Formula & Symmetry & Case & Functional & Remark & Result \\
\hline
SrCaAlGa & F-43m & - & OFR2 & - & N(E) within ~0.2 eV of EF 0.542 states/eV per atom; average Fermi velocity 5.420 10⁵ m/s \\
Nb2Mo3 & R-3m & - & HSEsol & - & N(E) within ~0.2 eV of EF 0.432 states/eV per atom \\
PdPtH6 & R-3 & - & hybrid DFT (HSE06) & - & N(E) within ~0.2 eV of EF 0.108 states/eV per atom \\
CaLaCu & Cmcm & on the lattice of CaLaNi & vdW-DF-cx & - & N(E) within ~0.2 eV of EF 1.222 states/eV per atom \\
VIr5 & Cmmm & - & WC & - & N(E) within ~0.2 eV of EF 0.659 states/eV per atom \\
HfRuCuSi2 & I-4m2 & +2.25% biaxial strain in the (001) plane & DFT (PBEsol) & - & N(E) within ~0.2 eV of EF 0.642 states/eV per atom; energy difference ΔE with respect to the unstrained lattice 10.19 meV per atom; ⟨σ∥⟩ (tension positive) 5.095 GPa \\
Ti3Ni & P4/mmm & on the lattice of Zr3Ni & OFR2 & - & N(E) within ~0.2 eV of EF 1.695 states/eV per atom; average Fermi velocity 1.597 10⁵ m/s \\
SnTi2S2Se4 & C2 & - & r2SCAN+rVV10 & - & N(E) within ~0.2 eV of EF 0.139 states/eV per atom \\
InSn & P4/mmm & +2% uniaxial strain along [100], other dimensions held & DFT-LDA & - & N(E) within ~0.2 eV of EF 0.522 states/eV per atom; average Fermi velocity 10.89 10⁵ m/s; longitudinal stress in uniaxial tension (+) or compression (−) 1.804 GPa \\
ScCdAu4 & F-43m & - & DFT (PBEsol) & - & N(E) within ~0.2 eV of EF 0.602 states/eV per atom; G_VRH 29.48 GPa; Hill Young's modulus EH 82.40 GPa; second-order elastic constant C11 155.3 GPa; second-order elastic constant C12 123.8 GPa; second-order elastic constant C44 44.75 GPa \\
WNi3In2 & P4/mmm & on the lattice of WNi3Mg2 & hybrid DFT (HSE06) & - & N(E) within ~0.2 eV of EF 0.472 states/eV per atom \\
BaPdAgGa & R3m & - & WC & - & N(E) within ~0.2 eV of EF 0.571 states/eV per atom; average Fermi velocity 5.259 10⁵ m/s \\
InBiO2 & P63/mmc & -3.6% biaxial strain in the (11-20) plane, other dimensions held & r2SCAN+SOC & - & N(E) within ~0.2 eV of EF 0.149 states/eV per atom; energy difference ΔE with respect to the unstrained lattice 44.51 meV per atom; ⟨σ∥⟩ (tension positive) -12.90 GPa \\
BiSbAs2 & R3m & +1% uniaxial strain along [1-100] & r2SCAN+rVV10 & - & N(E) within ~0.2 eV of EF 0.155 states/eV per atom; average Fermi velocity 4.841 10⁵ m/s; energy difference ΔE with respect to the unstrained lattice 0.609 meV per atom; longitudinal stress in uniaxial tension (+) or compression (−) 0.710 GPa \\
TiNbVW & F-43m & -1.5% biaxial strain in the (001) plane & hybrid DFT (HSE06) & - & N(E) within ~0.2 eV of EF 1.269 states/eV per atom; average Fermi velocity 4.655 10⁵ m/s; energy difference ΔE with respect to the unstrained lattice 4.105 meV per atom; ⟨σ∥⟩ (tension positive) -3.028 GPa \\
SrAu5 & F-43m & - & mBEEF & doubtful & N(E) within ~0.2 eV of EF 0.326 states/eV per atom \\
CoNiAgIr & Pmm2 & - & hybrid DFT (HSE06) & - & N(E) within ~0.2 eV of EF 0.334 states/eV per atom; DOS spin polarization near EF -18.07 %; max. atomic spin moment ms 2.354 Bohr magnetons \\
AlZn3 & R-3m & - & DFT (PBEsol) & - & N(E) within ~0.2 eV of EF 0.287 states/eV per atom; average Fermi velocity 13.71 10⁵ m/s; G_VRH 15.80 GPa; Hill Young's modulus EH 44.64 GPa; Poisson's ratio (Hill) 0.413; longitudinal acoustic velocity (polycrystalline average) 4.117 km s⁻¹ \\
Y3InN & Pm-3m & +1.5% biaxial strain in the (001) plane & DFT (r2SCAN) & - & N(E) within ~0.2 eV of EF 0.411 states/eV per atom; Drude plasma energy ħω_p averaged over directions 3.089 eV; in-plane Drude plasma frequency 3.115 eV; Drude plasma energy ħω_p along the c axis 3.035 eV; ρ × λ (directional average) 23.28 10⁻¹⁶ Ω m²; resistivity–mean free path product in the basal plane 22.88 10⁻¹⁶ Ω m² \\
Sc4CuPd3 & P4/mmm & - & WC & doubtful & N(E) within ~0.2 eV of EF 0.622 states/eV per atom \\
Ta3Ir & Pm-3n & - & hybrid DFT (HSE06) & - & N(E) within ~0.2 eV of EF 0.210 states/eV per atom; G_VRH 145.2 GPa; Hill Young's modulus EH 368.4 GPa; second-order elastic constant C11 542.3 GPa; second-order elastic constant C12 126.4 GPa; second-order elastic constant C44 113.8 GPa \\
HfSc3Ni2 & Fmm2 & - & HSEsol & - & N(E) within ~0.2 eV of EF 0.985 states/eV per atom \\
VRh & Cmmm & - & hybrid DFT (HSE06) & - & N(E) within ~0.2 eV of EF 0.228 states/eV per atom; average Fermi velocity 4.730 10⁵ m/s \\
ZnGePAs & R3m & at 2 GPa & DFT-LDA & - & N(E) within ~0.2 eV of EF 0.075 states/eV per atom \\
PtZn2Al & Pmmn & - & r2SCAN+rVV10 & - & N(E) within ~0.2 eV of EF 0.252 states/eV per atom \\
AgZr6Sn & P-6m2 & - & DFT (PBEsol) & - & N(E) within ~0.2 eV of EF 1.026 states/eV per atom; G_VRH 38.02 GPa; Hill Young's modulus EH 102.2 GPa; second-order elastic constant C11 161.7 GPa; second-order elastic constant C12 96.10 GPa; second-order elastic constant C13 71.21 GPa \\
SnNb3C2Ge2 & Pmm2 & - & hybrid DFT (HSE06) & - & N(E) within ~0.2 eV of EF 0.520 states/eV per atom \\
CoInSn4 & P4/mmm & - & DFT (r2SCAN) & - & N(E) within ~0.2 eV of EF 0.588 states/eV per atom; Drude plasma energy ħω_p averaged over directions 4.933 eV; in-plane Drude plasma frequency 5.024 eV; Drude plasma energy ħω_p along the c axis 4.746 eV; ρ × λ (directional average) 14.07 10⁻¹⁶ Ω m²; resistivity–mean free path product in the basal plane 14.22 10⁻¹⁶ Ω m² \\
NbNi4Al5 & P4/mmm & - & SCAN & - & N(E) within ~0.2 eV of EF 0.371 states/eV per atom \\
ZrPd & P4/nmm & - & hybrid DFT (HSE06) & - & N(E) within ~0.2 eV of EF 0.530 states/eV per atom; G_VRH 53.27 GPa; Hill Young's modulus EH 140.8 GPa; second-order elastic constant C11 174.0 GPa; second-order elastic constant C12 122.1 GPa; second-order elastic constant C13 99.04 GPa \\
ZrGeSb & P4/nmm & -1% uniaxial strain along [001] & HISS & - & N(E) within ~0.2 eV of EF 0.274 states/eV per atom; energy difference ΔE with respect to the unstrained lattice 1.537 meV per atom; longitudinal stress in uniaxial tension (+) or compression (−) -2.223 GPa \\
Ta2Ti5 & I4/mmm & - & r2SCAN+D3(BJ)-ATM & - & N(E) within ~0.2 eV of EF 1.864 states/eV per atom \\